Calculated properties

the aqueous cleavage of the Si-Si bond of Si(OH)3-SiH3 (a cluster model of silicon) by water (helped by NH3), 3 further explicit waters, etchant at 1 mol/L, associative path
functional: LC-ωPBE-D3(BJ)/SMD//B3LYP-D4
remark: this method missed its lab check
Gibbs energy of the reactant complex relative to the separated reactants (25 °C): 12.7 kJ/mol
Gibbs energy of the first transition state relative to the separated reactants (Si-O forms, 25 °C): 63.0 kJ/mol
Gibbs energy of the first intermediate relative to the separated reactants (adduct, 25 °C): 48.8 kJ/mol
Gibbs energy of the second transition state relative to the separated reactants (Si-Si breaks, 25 °C): 66.1 kJ/mol
Gibbs energy of the second intermediate relative to the separated reactants (with the bond broken and a new group on the center, 25 °C): 36.4 kJ/mol
Gibbs energy of the third transition state relative to the separated reactants (H transfer, 25 °C): 37.8 kJ/mol

boron-doped SiGe (F-43m) with a dopant concentration of 8.7×10²⁰ atoms/cm³ (3.7% of the silicon replaced), chemically ordered alloy, periodic neutral impurities, r2SCAN lattice of the undoped host, spin-orbit coupling neglected
functional: TASK on r2SCAN geometries
remark: not checked against measurements
Fermi level below the valence band edge: 0.365 eV
Fermi level below the conduction band edge: 1.447 eV

gas-phase DEA reaction RhOBr + e⁻ → RhBr⁻ + O
functional: CCSD(T)//ωB97X-D3(BJ)
remark: not checked against measurements; some of this molecule's thresholds have a large triples correction; spin-contaminated
thermochemical threshold energy at 0 K: 2.27 eV

hcp Ru(11-20) with a flat, clean surface, primitive surface cell
functional: PBEsol + Boltzmann transport
remark: the same calculation in r2SCAN missed its lab check
diffuseness 1 - p of electron scattering (share of drift momentum lost, 0 if specular): 0.633
added resistivity times thickness per surface of a thick film (averaged over current directions): 4.89 μΩ cm nm
added resistivity times thickness per surface of a thick film (current along [0001]): 2.70 μΩ cm nm
added resistivity times thickness per surface of a thick film (current along [1-100]): 7.09 μΩ cm nm
diffuseness 1 - p of electron scattering (share of drift momentum lost, 0 if specular) (before relaxation): 0.635
added resistivity times thickness per surface of a thick film (if it were fully diffuse): 7.73 μΩ cm nm

gaseous SnCl3Br, name: bromotrichlorotin
functional: binary-encounter-Bethe (BEB) theory on Hartree-Fock orbitals with an ωB97M-V threshold
remark: not checked against measurements
electron-impact ionization rate coefficient (Maxwellian electrons, kT = 2 eV): 2.4e-16 m³/s
electron-impact ionization rate coefficient (Maxwellian electrons, kT = 3 eV): 2.5e-15 m³/s
electron-impact ionization rate coefficient (Maxwellian electrons, kT = 5 eV): 1.9e-14 m³/s
electron-impact ionization rate coefficient (Maxwellian electrons, kT = 10 eV): 1.1e-13 m³/s

(0001) face of bare cobalt, ordered monolayer of the sulfonic acid C8H18O3S (R-SO3H → RSO3* + ½ H2, R = octyl)
functional: rev-vdW-DF2
remark: this kind of calculation missed its lab check
packing density with the lowest energy per molecule (out of 3.17, 3.81 and 4.76): 4.76 molecules/nm²

the product complex of the gas-phase ligand exchange Ni(CH2CHCH2)2 + Si2H6 → NiH(CH2CHCH2) + CH2CHCH2SiH2SiH3, singlet
functional: r2SCAN-D4//ωB97X-D3(BJ)
remark: not checked against measurements
enthalpy at 298 K relative to the separated reactants: -18.8 kJ/mol

gas-phase reaction e + MoO2(OH)2 → OH⁺ + MoO2(OH) + 2e
functional: B2GP-PLYP-D3(BJ)//ωB97X-D3(BJ)
remark: not checked against measurements
thermochemical threshold energy at 0 K: 17.62 eV

α-alumina, Ga_Al, charge +1, spin 1/2, about C1 symmetry, nucleus: Al with 6 O at 1.85 to 1.97 Å, 3.33 Å from the atom with the most spin
functional: r2SCAN on HSE06 geometries
net spin on the atom (in its Voronoi cell): -0.002 electrons

PtAl (P2_13), freestanding (100) thin film (t = 0.98 nm), 8 atomic planes, Al/Pt-terminated top and bottom, each cut 0.92 Å above the next Al/Pt plane, 300 K, J ∥ lower-σ in-plane <100> axis
functional: PBEsol on rescaled r2SCAN geometries
remark: not checked against measurements
ballistic conductance per width: 5.17 G₀/nm
ballistic conductance per cross-sectional area: 0.411 ×10¹⁵ S/m²
ratio to the bulk's ballistic conductance per area: 1.97
ratio to the bulk's conductivity (at the same constant relaxation time): 1.72

aqueous Si(NH2)2(OH)-NHSiH3, before any attack on the bond shown by the dash
functional: B3LYP-D4/C-PCM
Si-N distance (bond to the leaving group): 1.723 Å

otherwise adsorbate-free Si(001)(2×1), band of the Si-H stretch of SiH bonded to three Si (one mode per cell) at the reacting site after the step SiH2* → SiH* + H* (bridging neighbouring atoms of two dimers in one row (Si and Ge)), 2.4 nm² supercell
functional: r2SCAN+rVV10
remark: not checked against measurements; this method's intensities are noisy on Si and Ge, and weak ones by twofold or more; the product may have lower forms
infrared intensity (per cell, field normal to the surface): 8.4 km/mol

gaseous SO(OH)2, name: sulfurous acid
functional: ωB97M-V//ωB97X-D3(BJ)
change in the cation's energy on relaxing from the neutral's geometry: -0.74 eV

baddeleyite (zirconia), Vac_O, charge +1, spin 1/2, on the O site with 3 Zr at a mean 2.09 Å, about C1 symmetry, nucleus: Zr with 6 O at 2.04 to 2.26 Å, 3.47 Å from the atom with the most spin
functional: r2SCAN on HSE06 geometries
net spin on the atom (in its Voronoi cell): 0.200 electrons

gaseous Fe(dmbd), name: (2,3-dimethylbutadiene)iron
functional: r2SCAN-D4//ωB97X-D3(BJ)
remark: the triplet is spin-contaminated, so the true gap may differ much
electronic energy of the triplet relative to the quintet: 0.40 eV

bare HfO2(-111) in the monoclinic phase, reaction Hf(NMe2)4 → Hf(NMe2)3* + NMe2* (dissociative adsorption), surface cell area 1.31 nm²
functional: r2SCAN+rVV10
remark: not checked against measurements; other bonds change too
reaction energy (from the separated reactants to the product): -3.13 eV